DFT results

Task: estimate the mBJ result for matlockite-type bismuth(III) oxyiodide.
Answer: calculated difference between the lowest direct gap and the fundamental band gap in mBJ 0.25 eV

Task: estimate the mBJ result for Cs2PtI4Cl2 (I4/mmm).
Answer: calculated difference between the lowest direct gap and the fundamental band gap in mBJ 0.27 eV

Task: estimate the mBJ result for CaZrAsN (P4/nmm).
Answer: calculated difference between the lowest direct gap and the fundamental band gap in mBJ 0.00 eV

Task: estimate the mBJ result for silver bismuth sulphide (Fd-3m).
Answer: calculated difference between the lowest direct gap and the fundamental band gap in mBJ 0.74 eV

Q: What does mBJ give for Na2MgSc2S5 (R3m)?
A: The calculated difference between the lowest direct gap and the fundamental band gap in mBJ is 0.48 eV.